Calculated properties

Q: What does PET-MAD (a learned potential) give for Si migration along the Si²⁺–O–Si⁴⁺ path at the Si(110)/SiO2 interface (model A, across-type path 27, Si–O–Si angle 149°)?
A: The activation barrier E_a for the diffusion jump is 1.47 eV.

Task: estimate the HSE06 (VASP, on relaxed structures) result for S hopping along Si¹⁺-O-Si³⁺ at a Si(110)/SiO2 interface, model A (across 14: Si-O-Si 143°).
Answer: activation barrier E_a for the diffusion jump 1.05 eV

Q: What does HSE06 (CP2K, on relaxed structures, mesh: 1) give for B hopping along Si²⁺-O-Si⁴⁺ at a Si(001)/SiO2 interface, model B (across 21: Si-O-Si 150°) with charge +1?
A: The activation barrier E_a for the diffusion jump is 1.57 eV.